[LAK on r²SCAN geometries] InGaZnO4 with an amorphous structure, O atom (bonded to 2 In and 2 Zn; 3.80 Å from the defect) at an O vacancy holding two H (charge +2; as one H on metal and a hydroxyl; the missing O was bonded to 3 In and 1 Ga; nearest metals In at 2.1 Å, In at 2.2 Å, Ga at 2.3 Å, In at 2.4 Å and Ga at 3.4 Å) (remark: such values missed their lab check; a learned potential made the glass): quadrupole coupling C_Q of ¹⁷O = 3.24 MHz
[HSE06 on r²SCAN geometries] a-InGaZnO (In:Ga:Zn = 1:3:6), O atom (bonded to 2 Ga and 1 Zn; to 2 Ga and 2 Zn without the defect; 2.53 Å from the defect) at an O vacancy holding two H (charge 0; as two H on metals; the missing O was bonded to 1 In, 1 Ga and 2 Zn; nearest metals Ga at 1.8 Å, Zn at 1.8 Å, Zn at 2.5 Å, In at 2.9 Å and Zn at 3.5 Å) (remark: such values missed their lab check; a learned potential made the glass; includes a lasting rearrangement of the glass): quadrupole coupling C_Q of ¹⁷O = 4.75 MHz
[r²SCAN+rVV10 on rescaled r²SCAN geometries] TiSi2 (titanium disilicide) (Fddd), one B atom captured by the Si monovacancy, vacancy creation plus B insertion beside 3 Si and 3 Ti, B2H6 dissociating to supply B and give off H2, removed Si at the pure element's chemical potential (remark: not checked against measurements): solution energy (without zero-point energy) = 1.91 eV, solution energy (with zero-point energy from r2SCAN) = 1.56 eV
[B2GP-PLYP-D3(BJ)//ωB97X-D3(BJ)] reaction WF3(NH2)(g) + e⁻ → WF3⁻(g) + NH2(g) (remark: not checked against measurements): thermochemical threshold energy at 0 K = 2.59 eV